First-principles data

Crystal; System; Theory; Remark; Binding-energy shift of the As 3d photoemission peak from its position in the defect-free material [eV]; Initial-state term of ΔEB(As 3d) (defective minus perfect crystal) [eV]; Core-hole screening component of the arsenic 3d XPS chemical shift vs. the defect-free crystal [eV]
ZB GaAs; complex of tellurium substituting for arsenic and an arsenic monovacancy, charge +2, atom: As with 4 Ga at 2.40 to 2.49 Å, 4.0 Å from the defect; r2SCAN ΔSCF; "such values missed their lab check; one k-point can split like atoms by about 0.3 eV"; 0.62; 0.64; -0.02